Simulation summary

formula & space group & functional & bulk modulus [GPa] \\
\hline
Ca3LaCr2Ti2O12 & Pm & DFT-r2SCAN & 195 \\